DFT results

## short-circuited W(110)/Pca2_1-ZrO$_2$(001)/W(110) heterostructure, 8 cation planes thick, bcc W strained to fit the film, abrupt single-domain model, polarization counted from cubic fluorite, with 1 O removed for each outermost cation at its top interface, polarized toward the top interface, at the interface that the polarization points away from
r2SCAN+rVV10 results
remark: not checked against measurements
d$_{int}$ (last cation plane of the film to first plane of the electrode): 2.74 angstrom
interface-plane rumpling on the electrode side: 0.24 angstrom
Bader charge per unit area of the electrode half nearer the interface: 2.75 e/nm²
average Bader charge per O atom in the film's outermost O layer: -1.26 e
greatest out-of-plane protrusion of the film's O atoms past its interfacial cation layer: 1.33 angstrom

## TiN/AlN/TiN stack in short circuit ((0001)-oriented wurtzite film, Ti-terminated (111) electrodes), 8 cation planes thick, rock-salt TiN strained to fit the film, abrupt single-domain model, with 1/3 N removed for each outermost cation at its top interface, polarized away from the top interface, at the interface that the polarization points away from
r2SCAN+rVV10 results
remark: not checked against measurements
d$_{int}$ (last cation plane of the film to first plane of the electrode): 2.11 angstrom
interface-plane rumpling on the electrode side: 0.00 angstrom
Bader charge per unit area of the electrode half nearer the interface: 6.29 e/nm²
average Bader charge per N atom in the film's outermost N layer: -2.38 e
greatest out-of-plane protrusion of the film's N atoms past its interfacial cation layer: 0.68 angstrom

## short-circuited Ru(0001)/Pca2_1-HfO$_2$(111)/Ru(0001) heterostructure, 10 cation planes thick, hcp Ru strained to fit the film, abrupt single-domain model, polarization counted from cubic fluorite, at the interface that the polarization points toward
r2SCAN+rVV10 results
remark: not checked against measurements
d$_{int}$ (last cation plane of the film to first plane of the electrode): 2.80 angstrom
interface-plane rumpling on the electrode side: 0.16 angstrom
Bader charge per unit area of the electrode half nearer the interface: -0.77 e/nm²
average Bader charge per O atom in the film's outermost O layer: -1.27 e
greatest out-of-plane protrusion of the film's O atoms past its interfacial cation layer: 0.79 angstrom

## short-circuited W(110)/Pca2_1-HfO$_2$(001)/W(110) heterostructure, 8 cation planes thick, bcc W strained to fit the film, abrupt single-domain model, polarization counted from cubic fluorite, with 1 O added for each outermost cation at its top interface, polarized away from the top interface, at the interface that the polarization points away from
r2SCAN+rVV10 results
remark: not checked against measurements
d$_{int}$ (last cation plane of the film to first plane of the electrode): 3.13 angstrom
interface-plane rumpling on the electrode side: 0.31 angstrom
Bader charge per unit area of the electrode half nearer the interface: 10.06 e/nm²
average Bader charge per O atom in the film's outermost O layer: -1.18 e
greatest out-of-plane protrusion of the film's O atoms past its interfacial cation layer: 1.87 angstrom